First-principles data

Sc4HfN4 (I4/m) was studied in PET-OMat-S (machine-learned potential), where its V/N equals 13 Å^3/atom.